Simulation summary

| formula | space group | theory | remark | energy of mixing from Ti and Co in the P63/mmc structure [meV/atom] |
|---|---|---|---|---|
| rhombohedral Ti5Co | R-3m | PBE | doubtful: the cell and its end members may not have kept one structure | -99.17 |